{"compound": "P2 Pd1 Zr6", "space_group": "P-62m", "method": "r2SCAN meta-GGA", "orbital-resolved DOS at EF for Zr 4d (eV⁻¹ per Zr atom)": 0.88, "orbital-resolved DOS at EF for Pd 4d (eV⁻¹ per Pd atom)": 0.19, "orbital-resolved DOS at EF for P 3p (eV⁻¹ per P atom)": 0.10}